r2SCAN run on Ag2GaAlO4 (P-3m1) finished: magnetization M = 0.00 μB per atom
r2SCAN+rVV10 run on Cs₈Li₄Ga₃AlAs₈ (C2, No. 5), (100) face finished: electron affinity Eea calculated with a semilocal XC functional = 0.22 eV, VBM depth below vacuum (semi-local functional) = 1.29 eV
r2SCAN run on Gd₂FeN₃ (Immm, No. 71) finished: magnetization M = 0.00 μB per atom
r2SCAN+U run on Ni₃Rh₂O₆ (C2/m, No. 12) finished: overpotential for the oxygen evolution reaction (OER) = 0.49 V, ΔG_O* − ΔG_OH* = 1.25 eV, Gibbs free energy of OH adsorption = 0.25 eV
r2SCAN run on GaSnSbO₆ (Cmmm, No. 65) finished: volume per atom = 11.2 A^3/atom
r2SCAN run on Fe6Ga5 (C2/m), (100) surface finished: specific surface energy = 1.71 J m⁻²
r2SCAN+rVV10 run on GdI₂ (P3̄m1, No. 164) finished: largest local moment = 7.26 Bohr magnetons, net magnetization = 0.00 T, magnitude of the spin polarisation P at the Fermi energy = 0.00 %, min(E_non-FM) − EFM = -15 meV per magnetic atom [experiment: GdI2 (P63/mmc): saturation moment per atom 2.44 μB (bulk)]
r2SCAN+rVV10 run on FeTe (Cmc2₁, No. 36) finished: largest local moment = 3.24 Bohr magnetons, net magnetization = 0.00 T, min(E_non-FM) − EFM = -241 meV per magnetic atom [experiment: FeTe (P4/nmm): ordered moment 2.3 μB (for Fe, approximate)]
r2SCAN run on W₁₇InAs₂ (P4/mmm, No. 123) finished: volume per atom = 16.6 A^3/atom
r2SCAN run on Zr₆Pd₂Hg (I4/mmm, No. 139), (109) face finished: specific surface energy = 1.56 J m⁻²
r2SCAN run on Tl₂WO₆ (Aea2, No. 41) finished: shear modulus = 34 GPa, Young modulus = 91 GPa
r2SCAN run on Rh₂PtIn₃ (Immm, No. 71) finished: heat of formation = -0.50 eV/atom
r2SCAN run on ScCo₂B₂ (I4/mmm, No. 139) finished: K0 = 185 GPa
r2SCAN run on ZrVNi4 (F-43m), (210) surface finished: specific surface energy = 2.51 J m⁻²
r2SCAN+rVV10 run on In₄Sb₂Te₃ (Imm2, No. 44) finished: shear modulus = 15 GPa, Young modulus = 38 GPa
r2SCAN run on BiAuO₂ (P2/c, No. 13) finished: heat of formation = -0.77 eV/atom